Mo2Si (#140), (332) surface plane by DFT-r2SCAN => surface energy 2.5 J/m²
RbBa4Sb3O (#140), (310) surface plane by r2SCAN+rVV10 (remark: may be polar) => surface energy 0.6 J/m²
Zr4GeTe5 (#12), (100) surface plane by r2SCAN+rVV10 => surface energy 0.2 J/m²
SrAg2SiS4 (#121), (001) surface plane by DFT-r2SCAN => surface energy 0.4 J/m²
Ir32In15AlB32 (#12), (20-1) surface plane by DFT-r2SCAN => surface energy 1.8 J/m²
NaSmO2 (#141), (100) surface plane by DFT-r2SCAN => surface energy 0.8 J/m²
LuFe2Co (#166), (01-12) surface plane by DFT-r2SCAN => surface energy 2.0 J/m²
NaSn2Se3 (#12), (010) surface plane by r2SCAN+rVV10 => surface energy 0.4 J/m²